{"formula": "clean Pd(111)", "case": "surface Pd atom (bonded to 9 Pd, and to Cl of the adsorbate; level with the adsorbate-free surface's top heavy atom; one of 4 alike) beside reacted SiCl4 (split into Cl3Si (on Pd) and Cl (on Pd)), θ = 0.95 nm⁻²", "xc": "PBEsol ΔSCF on r2SCAN+rVV10 geometries", "remark": "its lab check passed, but had no case like this; other products may be lower", "binding energy of the Pd 3d5/2 photoemission line (zero at the Fermi level, calibrated using one measured line) [eV]": 334.99, "Pd 3d5/2 binding energy shift relative to the substrate peak [eV]": -0.09}